Calculated properties

AlCdGaS3Te (space group P1, no. 1) was studied in HSE06, where its calculated bandgap energy equals 3.03 eV.